* wurtzite AlN (P63mc, #186), complex formed by a vacancy on the N sublattice and Hf replacing Al, charge -1, spin 1/2, about C1 symmetry, nucleus: Al with 4 N at 1.87 to 1.90 Å, 5.3 Å from the atom with the most spin: DFT-HSE06 (remark: the isotropic part lacks core polarization) smallest-magnitude principal component of A(²⁷Al) 26.7 MHz, aluminum-27 A-tensor principal value ranked second by magnitude 26.8 MHz, largest-magnitude principal component of A(²⁷Al) 32.1 MHz